First-principles data

vdW-DF-C09 run on Ni3Mg2Si Laves phase, -2% uniaxial strain parallel to [0001] finished: calculated band gap = 0.00 eV
r2SCAN meta-GGA run on InAlPAs (I41md) finished: calculated band gap = 0.00 eV
HSE12s run on Mo5Cu (C2/m) finished: calculated band gap = 0.00 eV
r2SCAN meta-GGA run on C4H6N6O3 (C2/c), +2.4% biaxial strain in the (001) plane, other dimensions held finished: calculated band gap = 2.56 eV
DFT-LDA run on ZnCu6O8 (Fm-3m, #225), -0.5% uniaxial strain parallel to [111] finished: calculated band gap = 0.00 eV
DFT (PBEsol) run on Bi2Cd6Ti15As (Fmmm, #69) finished: calculated band gap = 0.00 eV
HSE06 hybrid DFT run on Mo2AlN (P63/mmc), on the lattice of Mo2CrN finished: calculated band gap = 0.00 eV
M05 run on Mg6Te5Se (C2/m, #12), +1.2% shear deformation between [001] and [010] finished: calculated band gap = 2.00 eV